Simulation summary

crystal & symmetry & system & functional & remark & isotropic ⁸⁹Y hyperfine coupling a [MHz] & axial ⁸⁹Y hyperfine coupling b (A∥ = a + 2b) [MHz] \\
\hline
cubic yttrium oxide & Ia-3 & Zn on the Y site (Zn_Y), charge +1, spin 1, on the Y site with 6 O at a mean 2.28 Å, about C2 symmetry, nucleus: Y with 6 O at 2.23 to 2.36 Å, 2.36 Å from the atom with the most spin, mean of 2 alike & DD-PBE0 on HSE06 geometries & a lower, rearranged state exists; the isotropic part lacks core polarization & 2.54 & 0.14 \\